1. delta-Al3Ni2 (P-3m1, trigonal), +4.5% shear strain between [1-100] and [11-20]: r2SCAN-L electronic density of states near the Fermi level (within about 0.2 eV) 0.256 states/eV per atom